* H:Si(001)-2×1, reaction SnCl2(g) + H* → SnHCl2* (insertion in a surface bond) at a surface Ge atom next to Ge, 2.36 nm² cell: r2SCAN+rVV10 product bond length r(Sn–Ge) for the newly formed bond 2.60 angstrom, product bond length r(Sn–H) for the newly formed bond 1.72 angstrom